hybrid DFT (HSE06) predicts that the (1 0 0) face of tetragonal Bi3InTe4 (No. 139) (9.6 Å thick layer) (remark: doubtful: it includes the strain energy of another functional's geometry) has a surface energy per unit area of 0.17 J/m².

hybrid DFT (HSE06) predicts that the (0 1 0) face of monoclinic Y6CSe5 (No. 12) (17.8 Å thick layer) has a theoretical VBM–CBM gap of 0.00 eV.